First-principles data

reaction Rh(C2H4)2(Cp)* → Rh(C2H4)(Cp)* + C2H4* on Rh(111) by r²SCAN+rVV10//rev-vdW-DF2 (remark: the same calculation in rev-vdW-DF2 missed its lab check; a lower path, on which other bonds change too, may exist; the slab's lower magnetic state isn't used) -> forward activation barrier from the adsorbed reactant 1.58 eV, transition-state energy referenced to the vapour-phase reactant -0.19 eV
Ru in P6$_{3}$/mmc, no. 194, freestanding 1.51-nm-diameter nanowire oriented along the [2$\bar{1}$$\bar{1}$0] direction, 36 atoms per repeat by RPBE on rescaled r²SCAN geometries (remark: not checked against measurements) -> per-atom excess energy E$_{exc}$ vs. bulk (0 K) 0.631 eV per atom, energy relative to bulk, normalised to the nominal surface area (T = 0 K) 2.77 J m⁻²
gas-phase dissociative ionization e⁻ + MoCl4(NMe2) → MoCl3(NMe2) + Cl⁺ + 2 e⁻ by B2GP-PLYP-D3(BJ)//ωB97X-D3(BJ) (remark: not checked against measurements; spin-contaminated) -> thermochemical threshold at 0 K 15.17 eV
an isolated pair of neutral Ag and Ir atoms, lowest electronic state found, relative to the separate atoms by scalar-relativistic r²SCAN (remark: not checked against measurements; lacks spin-orbit coupling, which matters here) -> interaction energy at a separation of 1.1 Å 168.0 eV, interaction energy at a separation of 1.2 Å 107.7 eV, interaction energy at a separation of 1.3 Å 68.92 eV, interaction energy at a separation of 1.4 Å 43.91 eV, interaction energy at a separation of 1.5 Å 27.77 eV, interaction energy at a separation of 1.6 Å 17.34 eV
gas-phase reaction HfCl3(NMe2) → HfHCl3 + MeN=CH2 by CCSD(T)//PBE0-D3(BJ) (remark: not checked against measurements; the saddle lies below the separated products) -> one-step enthalpic barrier at 298 K 189.7 kJ mol⁻¹
polar orthorhombic (Pca21) ZrO$_{2}$ with Mn on 9.38% of the cation sites and compensating vacancies on 4.69% of the O sites, stress-free, one quasi-random Zr29Mn3O61 cell, uniform polarization reversal through the tetragonal structure by r²SCAN+rVV10 (remark: not checked against measurements; a more distorted form of the stress-free polar phase is lower; an electronic state is unsure; the tetragonal structure is no minimum here, so the path may pass by others) -> E$_{reversed}$ − E$_{initial}$ (dopants fixed in place) 9.8 meV per formula unit, spontaneous polarisation along c, taken as half the switched charge 40.4 μC/cm²
underdense amorphous InGaZnO$_{4}$ of density 5.24 g/cm³, O atom (bonded to 3 In and 1 Zn; 2.71 Å from the defect) at an O vacancy (charge 0; the missing O was bonded to 2 In and 2 Zn; nearest metals In at 1.8 Å, In at 2.2 Å, Zn at 2.5 Å and Zn at 2.6 Å) by HSE06 on r²SCAN geometries (remark: such values missed their lab check; a learned potential made the glass) -> oxygen-17 quadrupolar coupling C_Q -1.75 MHz
alpha-Al$_{2}$O$_{3}$ in R$\bar{3}$c, no. 167, Al-site Ni (NiAl), charge +1, no free-carrier scattering, 1e20 defects/cm³ by r²SCAN + T-matrix and Boltzmann transport (remark: this method missed its lab check on dopants that give free carriers; the defect's scattering is probably a little low) -> average phonon-defect scattering rate at 2 THz due to force-constant changes only 0.095 ns⁻¹, average phonon-defect scattering rate at 3 THz due to force-constant changes only 0.52 ns⁻¹, average phonon-defect scattering rate at 4 THz due to force-constant changes only 1.7 ns⁻¹, average phonon-defect scattering rate at 6 THz due to force-constant changes only 9.8 ns⁻¹, average phonon-defect scattering rate at 8 THz due to force-constant changes only 29 ns⁻¹, average phonon-defect scattering rate at 12 THz due to force-constant changes only 56 ns⁻¹
amorphous In-Ga-Zn oxide (In:Ga:Zn = 2:2:1), Zn atom (bonded to 4 O at 1.92 to 2.05 Å), defect-free, quenched sample 7 by LAK on r²SCAN geometries (remark: such values missed their lab check; a learned potential made the glass; the sign means little, as η is near 1) -> nuclear quadrupole coupling constant C_Q of ⁶⁷Zn -21.7 MHz
amorphous SiO$_{2}$ surface bearing 4.1 OH groups per nm², reaction O-H* + MoCl5 → O-MoCl4* + HCl at a full inhibitor layer of (3-aminopropyl)triethoxysilane (bound by APTES + H* → SiC7H18NO2* + C2H6O; 1.4 per nm²), less one molecule per cell,, 1.45 nm² cell by rev-vdW-DF2//r²SCAN+rVV10 (remark: not checked against measurements; one patch of a glass that a learned potential made; the slab has a lower form) -> energy change of reaction from isolated reactants to adsorbed products -0.53 eV
the gas-phase dissociation SiMe(NCO) → Si(NCO) + CH3 by ωB97M-V//ωB97X-D3(BJ) (remark: not checked against measurements) -> bond dissociation energy at 0 K 3.18 eV
solid Sn(S2CNEt2)2(Me)2, molecular crystal, space group C2/c, 6 formula units per primitive cell by r²SCAN-D4//rev-vdW-DF2 (remark: the same calculation in rev-vdW-DF2 missed its lab check on differences between like compounds) -> static sublimation energy without vibrational contributions 131.1 kJ mol⁻¹, Δ$_{sub}$H at 298 K 127.5 kJ mol⁻¹, D4 vdW part of the vibrationless sublimation energy 87.5 kJ mol⁻¹
CH$_{2}$NH$_{2}$* → CH$_{2}$* + NH$_{2}$* on Si-terminated TaSi$_{2}$(10$\bar{1}$2) by optB88-vdW//rev-vdW-DF2 (remark: not checked against measurements; the surface itself rearranges) -> ΔE$_{r}$ (each adsorbed species calculated separately) -0.77 eV
clean, stepped (001) surface of silicon (2×1, SB steps, rebonded edge), reaction SiH3Cl(g) → SiH2Cl* + H* (dissociative adsorption) at two neighbouring rebonded atoms at a step's foot (bare Si and bare Si), 4.73 nm² cell by rev-vdW-DF2//r²SCAN+rVV10 (remark: not checked against measurements; a structure isn't fully relaxed; its electronic state is in doubt; the steps were kept buckled, though a level form with spins is lower in some methods) -> reaction energy ΔE, separated reactants → product -2.20 eV
baddeleyite-type HfO$_{2}$, Si–O defect pair (Si$_{Hf}$–O$_{i}$), charge +1, spin 1/2, about C1 symmetry, nucleus: Hf with 8 O at 2.03 to 2.68 Å, 2.68 Å from the atom with the most spin by PBEsol on HSE06 geometries -> net unpaired spin inside the atomic Voronoi polyhedron -0.001 electrons
a-In–Ga–Zn–O with cation ratio In:Ga:Zn = 3:1:2, O atom (bonded to 1 In and 2 Zn; 3.13 Å from the defect) at interstitial H (charge +1; as a hydroxyl; nearest metals Ga at 2.7 Å, In at 2.8 Å, In at 2.8 Å, In at 2.8 Å and Zn at 2.9 Å) by r²SCAN (remark: such values missed their lab check; a learned potential made the glass; includes a lasting rearrangement of the glass) -> oxygen-17 quadrupolar coupling C_Q 4.77 MHz, EFG tensor asymmetry 0.66